PBEsol run on orthorhombic TiCu3Te2S2 (Cmm2) finished: phonon-limited TCR at room temperature = 0.36 % per K
PBEsol run on orthorhombic Sn2CuBa (Cmcm) finished: phonon-limited TCR at room temperature = 0.34 % per K